Calculated properties

crystal	space group	method	result
Cs2Se2Te	Cmc21	r2SCAN+rVV10	calculated density 4.76 g/cm^3; cohesive energy per atom 2.93 eV atom⁻¹
Rb2TeSe4	C2/m	r2SCAN+rVV10	calculated density 4.58 g/cm^3; decomposition energy (negative if stable) -31 meV atom⁻¹; cohesive energy per atom 2.89 eV atom⁻¹
Cs2PbSe2 (cesium lead selenide)	C2/c	DFT (PBE)	calculated density 4.65 g/cm^3; decomposition energy (negative if stable) -34 meV atom⁻¹; cohesive energy per atom 2.83 eV atom⁻¹
ThRuSi2 (thorium ruthenium silicide)	Cmcm	DFT (PBEsol)	calculated density 8.84 g/cm^3; total density of states (TDOS) at E_F 0.68 per eV per atom